Formula & Case & Method & Remark & Intrinsic activation energy (adsorbed state to transition state) [eV] & Transition state energy ETS referenced to the non-interacting reactants [eV] & Reverse barrier from the adsorbed products [eV] & Overall energy barrier including desorption (largest rise from any state to a subsequent one) [eV] \\
\hline
OH-terminated α-cristobalite SiO2(101) with 4.9 OH nm⁻² as single silanols & reaction O-SnCl3* + H2O → O-SnCl2(OH)* + HCl (co-reactant's ligand exchange; following O-H* + SnCl4 → O-SnCl3* + HCl; the grafted Sn is bonded to one O of the surface), slab area 1.63 nm² per cell & RPBE//r2SCAN+rVV10 & r2SCAN+rVV10 missed its lab check on barriers & 0.90 & 0.25 & 0.19 & 0.90 \\